KTiSe2 in #166, double counting: fixed, kelvin: 600 by PBEsol+DMFT at 600 K with a fixed double counting, paramagnetic → energy gap from paramagnetic DMFT 0.0 eV, DFT+DMFT mass enhancement factor 1.9, Sommerfeld coefficient γ per formula unit from DMFT 23.8 mJ/(mol K²), largest persistent on-site moment along one axis in the paramagnetic DMFT solution 0.7 μB, max. local √⟨m_z²⟩ (DMFT) 1.58 μB
LiTa2WAu2 in C2/m by r2SCAN → shear modulus μ 41 GPa, Young's modulus 114 GPa